First-principles data

Compound, Symmetry, Case, Functional, Remark, D(E) averaged from about 0.4 eV below to about 0.4 eV above E_F [states/eV per atom]
NbMoS4, #8, "bismuth substituting for sulfur (BiS) (site 1 of 4), 1/24 substitution", GFN1-xTB (tight binding), -, 0.429
Ni3PdSi4, Pm, "In substituting for Si (site 4 of 4), 12.5% In", DFT (PBEsol), -, 0.289
HfTaC2, Cm, -, DFT (PBEsol), -, 0.255
TaMoS2Se2, P-6m2, "neutral Se vacancy, 24-atom cell", rev-vdW-DF2, -, 0.474
ScHf3, #194, -, DFT (PBE), -, 0.906
L12 PdAu3, -, -, r2SCAN+rVV10, doubtful, 0.304
Hf2Zr2WC5, #166, "nitrogen substituting for carbon (NC) (next to 6 Zr), x_N = 6.67%", DFT (PBE), "doubtful: the cells may differ in a second way, such as a distortion that only some of them made, so their differences needn't come from the stated change", 0.220
pyrite-type OsS2, -, -, DFT (PBE), "doubtful: the average over energy may be far from the value at the Fermi level itself, and can even change the other way", 0.045